Calculated properties

Formula  Symmetry  System  Method  Remark  Result
OsCrTlO6(11-20) surface  P312, #149  slab thickness = 10.2 Å  HISS  -  ionization energy 7.23 eV
SrCuBiSe3  P21/m  -  BEEF-vdW  doubtful  hole mass (harmonic mean over directions) 1.268 m_e
Ir4CaSi2  P42/mnm, #136  -  PET-OMat-S (machine-learned potential)  -  lowest optical phonon at the zone centre (negative if imaginary) 63.26 cm⁻¹
Pd4MgCa2Sb3  P-4m2, #115  Ca-site Sr (Sr_Ca), sublattice concentration 1/8  HSE06  -  density of states within about 0.4 eV of the Fermi level 0.364 states/eV per atom